Simulation summary

CrTe$_{2}$ (chromium ditelluride) (Cmce)
functional: r2SCAN+rVV10
formation energy: -0.35 eV/atom

NaLu(CO$_{3}$)$_{2}$ (C2/c)
functional: r2SCAN shifted to the HSE06 gap
refractive index at 589 nm (at 27° from c): 1.52
refractive index at 589 nm (along b): 1.70
refractive index at 589 nm (at 44° from a): 1.71

Li2ThS3 (C2/m)
functional: r²SCAN
mean Bader charge (Li): 0.91 e
mean Bader charge (Th): 2.35 e
mean Bader charge (S): -1.39 e

vlodavetsite (Ca$_{2}$Al(SO$_{4}$)$_{2}$ClF$_{2}$·4H$_{2}$O)
functional: r²SCAN
distance to the next valence band: 0.00 eV

Hf$_{5}$Mn$_{4}$Rh (P4/mmm)
functional: r²SCAN
resistivity times mean free path along worst axis: 81.4 ×10⁻¹⁶ Ω m²

TlPO2F2 (Cmcm)
functional: HSE06
computed least direct gap: 5.39 eV
computed band gap with spin-orbit coupling: 5.05 eV
computed least direct gap with spin-orbit coupling: 5.18 eV

Cs5GaBr6 (C2/m)
functional: r2SCAN+rVV10
electron mass (at 18° from a): 1.4 m_e
electron mass (along b): 1.9 m_e
electron mass (at 18° from the normal to the ab plane): 3.9 m_e

FeTiO$_{3}$ (iron titanium trioxide) (Cc)
functional: r2SCAN+U
hole mass (at 19° from the normal to the bc plane): 14 m_e
hole mass (along b): 32 m_e
hole mass (at 19° from c): 37 m_e